Hf1 K2 Li2 S4 (space group C2/m); AM05 (remark: doubtful); electron effective mass m*: 0.52 m_e
GeSc2Te4 (space group I-4m2); HSE06 hybrid DFT; electron effective mass m*: 0.40 m_e